{"formula": "amorphous Al2O3 on an amorphous InGa3Zn2O8 substrate", "case": "O atom (bonded to 1 H at 0.97 Å, 1 Ga at 1.86 Å and 1 In at 2.31 Å; bonded to the added H; 3.8 Å into the amorphous InGa3Zn2O8 from the interface) at a Ga vacancy with added 2 H (charge -1; 2.4 Å into the amorphous InGa3Zn2O8 from the interface) in a stack", "xc": "PBEsol ΔSCF on HSE06 geometries", "remark": "atoms' shifts narrowly missed their lab check; one small model of the interface; includes a wider rearrangement of the stack", "defect-induced shift in the O 1s binding energy of the same atom [eV]": 0.80, "initial-state contribution to the O 1s core-level shift relative to the same atom without the defect [eV]": 0.06, "final-state contribution to the O 1s core-level shift relative to the same atom without the defect [eV]": 0.74}